Calculated properties

crystal; case; method; remark; initial-state O 1s binding-energy shift (relative to its element's mean in the defect-free film) [eV]; initial-state O 1s binding-energy shift (relative to the same atom without the defect) [eV]
amorphous In-Ga oxide (In:Ga = 3:1); "O atom (bonded to 4 In; 2.77 Å from the defect) at an O vacancy holding one H (charge +1; as H on metal; the missing O was bonded to 3 In and 1 Ga; nearest metals In at 2.0 Å, In at 2.1 Å, Ga at 2.1 Å, In at 2.7 Å and Ga at 3.7 Å)"; DFT (r2SCAN); "not checked against measurements; a learned potential made the glass; without the cell's charged background, about 0.2 eV higher per unit of positive charge; with the core hole its sign may differ"; 0.42; -0.08
amorphous In-Ga oxide (In:Ga = 1:5); "O atom (bonded to 3 Ga; 3.31 Å from the defect) at interstitial H (charge +1; as a hydroxyl; nearest metals Ga at 2.3 Å, Ga at 2.6 Å, Ga at 2.8 Å, Ga at 2.8 Å and Ga at 2.8 Å)"; DFT (r2SCAN); "not checked against measurements; a learned potential made the glass; without the cell's charged background, about 0.2 eV higher per unit of positive charge; with the core hole its sign may differ"; 0.71; 0.11
amorphous indium gallium zinc oxide with an atomic ratio of In:Ga:Zn = 3:2:1; "O atom (bonded to 2 Ga and 1 Zn; 3.82 Å from the defect) at interstitial H (charge -1; as H on metal; nearest metals Zn at 1.7 Å, Zn at 1.8 Å, Ga at 3.1 Å, Zn at 3.1 Å and Ga at 3.2 Å)"; DFT (r2SCAN); "not checked against measurements; a learned potential made the glass; usually not the lowest form at this charge; without the cell's charged background, about 0.2 eV higher per unit of positive charge; with the core hole its sign may differ"; 0.25; -0.07
amorphous In-Zn-O with In:Zn = 1:1; "O atom (bonded to 3 In and 1 Zn; 3.03 Å from the defect) at an O vacancy (charge +2; the missing O was bonded to 2 In and 2 Zn; nearest metals Zn at 2.1 Å, In at 2.3 Å, Zn at 2.5 Å, In at 3.0 Å and In at 3.6 Å)"; DFT (r2SCAN); "not checked against measurements; a learned potential made the glass; includes a lasting rearrangement of the glass; without the cell's charged background, about 0.2 eV higher per unit of positive charge; with the core hole its sign may differ"; 0.29; 0.21
amorphous indium gallium zinc oxide with an atomic ratio of In:Ga:Zn = 2:3:1; "O atom (bonded to 1 In, 1 Ga and 1 Zn; 3.28 Å from the defect) at an O vacancy (charge 0; the missing O was bonded to 1 In and 2 Ga; nearest metals Ga at 1.5 Å, In at 1.9 Å, Ga at 2.4 Å, Ga at 3.3 Å and Ga at 3.7 Å)"; DFT (r2SCAN); "not checked against measurements; a learned potential made the glass; with the core hole its sign may differ"; 0.09; -0.10
amorphous In-Zn-O with In:Zn = 2:1; "O atom (bonded to 3 In; 2.56 Å from the defect) at an O vacancy holding one H (charge +1; as H on metal; the missing O was bonded to 4 In and 1 Zn; nearest metals Zn at 2.1 Å, In at 2.3 Å, In at 2.3 Å, In at 2.5 Å and In at 2.7 Å)"; DFT (r2SCAN); "not checked against measurements; a learned potential made the glass; without the cell's charged background, about 0.2 eV higher per unit of positive charge; with the core hole its sign may differ"; 0.41; 0.24
amorphous indium gallium zinc oxide with an atomic ratio of In:Ga:Zn = 1:4:1; "O atom (bonded to 3 Ga; 3.17 Å from the defect) at interstitial H (charge -1; as a hydroxyl; nearest metals Ga at 2.4 Å, Zn at 2.4 Å, Ga at 2.5 Å, Ga at 2.5 Å and In at 2.8 Å)"; DFT (r2SCAN); "not checked against measurements; a learned potential made the glass; metals trap two of the electrons, and in HSE06 such forms are almost never as stable as charge +1; without the cell's charged background, about 0.2 eV higher per unit of positive charge; with the core hole its sign may differ"; 0.15; -0.03
amorphous In-Ga-Zn oxide (In:Ga:Zn = 3:1:1); "O atom (bonded to 2 In and 1 Zn; 2.64 Å from the defect) at an O vacancy with one H 3.4 Å away (charge -1; as H on metal; the missing O was bonded to 2 In, 1 Ga and 1 Zn; the metals nearest to the vacant site are In at 1.9 Å, In at 1.9 Å, In at 2.5 Å, Zn at 2.5 Å and Ga at 3.3 Å)"; DFT (r2SCAN); "not checked against measurements; a learned potential made the glass; metals trap two of the electrons, and in HSE06 such forms are almost never as stable as charge +1; without the cell's charged background, about 0.2 eV higher per unit of positive charge; with the core hole its sign may differ"; -0.23; 0.36